First-principles data

formula	symmetry	case	functional	remark	result
tetragonal Al2PtNiCo2Mn2	P-4m2, No. 115	-	r²SCAN	-	V_zz(Pt) 0.80 ×10²¹ V/m²; asymmetry parameter η of the Pt EFG tensor 0.00
full-Heusler AlMnNi2	-	neutral aluminum vacancy, Al-rich	r²SCAN	ends as Ni on Al's site beside a vacancy of Ni	defect formation energy 2.61 eV
orthorhombic calcium yttrium sulfide CaY2S4	Pnma, No. 62	-	r2SCAN with spin–orbit coupling	-	relaxation-time-normalized electrical conductivity of the undoped crystal parallel to the a axis at 900 K 2.7e-05 ×10¹⁸ per Ω m s; undoped electrical conductivity over relaxation time along the b axis at 900 K 5e-05 ×10¹⁸ per Ω m s; ratio of c-axis electrical conductivity to relaxation time at 900 K without doping 3.2e-05 ×10¹⁸ per Ω m s
cubic intermetallic Pd7Au	Fm-3m, No. 225	-	r²SCAN	-	universal anisotropy index A^U 0.90
TlBiS2 (0001)/cubic CdS (111)A stack	-	-	r2SCAN+rVV10 with HSE06 band edges	this method missed its lab check	conduction band step from CdS to TlBiS2 -0.87 eV
triclinic C11H8N3NiS4	P-1, No. 2	-	r2SCAN+rVV10 shifted to the HSE06 gap	-	index of refraction at 589 nm 1.29
tetragonal barium iridium tin germanide BaIrSnGe	P4/nmm, No. 129	-	r²SCAN	-	absolute value of the nuclear quadrupole coupling constant of iridium 267 MHz; frequency of the uppermost Ir NQR line 133 MHz
tetragonal scheelite lutetium orthoniobate	-	manganese-on-niobium substitution, in the growth that favours it most	r2SCAN with HSE06 band edges	further charges may be stable	ΔH_f (E_F = E_VBM + E_g/2) 1.46 eV
orthorhombic intermetallic Co5PdPt6	Cmmm, No. 65	-	r2SCAN with spin–orbit coupling	-	Pd orbital magnetic moment (spin quantization axis along c) 0.022 Bohr magnetons; local orbital moment on Pd for spin quantisation along the a axis 0.007 Bohr magnetons
tetragonal intermetallic ScIr2Zn	P4/mmm, No. 123	-	r²SCAN	-	absolute value of the nuclear quadrupole coupling constant of iridium 267 MHz; frequency of the uppermost Ir NQR line 152 MHz
tetragonal zirconium manganese arsenide ZrMn4As2	P4_2/mnm, No. 136	-	r2SCAN with spin–orbit coupling	-	magnetocrystalline anisotropy coefficient -0.18 MJ/m³; magnetic anisotropy energy (MAE) -0.030 meV per magnetic atom
tetragonal intermetallic Pt2NbAl	P4/mmm, No. 123	-	r²SCAN	-	V_zz(Pt) 2.44 ×10²¹ V/m²; asymmetry parameter η of the Pt EFG tensor 0.00; V_zz(Nb) -0.24 ×10²¹ V/m²; absolute value of the nuclear quadrupole coupling constant of niobium 1.88 MHz; frequency of the uppermost Nb NQR line 0.314 MHz
ordered Hf0.5Zr0.5O2	Cmmm, No. 65	hafnium-on-zirconium antisite, in the growth that favours it most	r2SCAN with HSE06 band edges	-	formation energy E_f of the defect with charge 0 for a Fermi level at the top of the valence band -0.07 eV
LiI	Fm-3m	-	revPBE	-	highest phonon frequency as q → 0 including the nonanalytic term 259 cm^-1; ω_LO(Γ) 259 cm^-1
amorphous Nb0.7Tm0.3O2.2/Si	-	-	r²SCAN	a learned potential made the glass; this method failed its lab check	dielectric layer mass density 5.330 g/cm3; high-frequency dielectric constant of the insulator 4.117
rutile TiO2	P42/mnm	Si on O's site	DD-RSH-CAM	this method failed its lab check on such levels	transition level ε(4+/3+) measured down from the CBM 0.62 eV
orthorhombic thallium samarium fluoride TlSm2F7	Cmmm, No. 65	-	HSE06	4f levels left out	calculated band gap with SOC 6.38 eV; calculated lowest direct energy gap with spin–orbit effects 6.60 eV
orthorhombic strontium dibromide	Pnma, No. 62	hole carriers	HSE06 with spin–orbit coupling	-	maximum S²σ/τ at 600 K 20 ×10¹⁰ W/(m K² s); maximum S²σ/τ at 900 K 23 ×10¹⁰ W/(m K² s)
orthorhombic intermetallic WNiPt2	Pmmm, No. 47	-	r²SCAN	-	V_zz(Pt) 5.24 ×10²¹ V/m²; asymmetry parameter η of the Pt EFG tensor 0.82
monoclinic plutonium hafnium bromide PuHfBr6	C2/m, No. 12	-	r2SCAN+rVV10 shifted to the HSE06 gap	-	refractive index in the long-wavelength limit 3.79
cubic barium titanium tin oxide Ba2TiSnO6	Fm-3m, No. 225	iron-on-tin substitution, in the growth that favours it most	r2SCAN with HSE06 band edges	further charges may be stable	formation energy E_f of the defect with charge +2 for a Fermi level at the top of the valence band -1.89 eV; formation energy E_f of the defect with charge +1 for a Fermi level at the top of the valence band -0.85 eV; formation energy E_f of the defect with charge 0 for a Fermi level at the top of the valence band 0.71 eV
stibnite diantimony trisulfide	Pnma, No. 62	-	r2SCAN with spin–orbit coupling	-	intrinsic σ/τ at 600 K 9.2e-06 ×10¹⁸ per Ω m s
tetragonal potassium gold bromide K2AuBr7	I4/mmm, No. 139	-	r2SCAN+rVV10	-	absolute value of the nuclear quadrupole coupling constant of gold 72.3 MHz; frequency of the uppermost Au NQR line 36.2 MHz
orthorhombic barium metaniobate	Pbam, No. 55	potassium-on-barium substitution, in the growth that favours it most	r2SCAN with HSE06 band edges	-	ΔH_f (E_F = E_VBM + E_g/2) 0.24 eV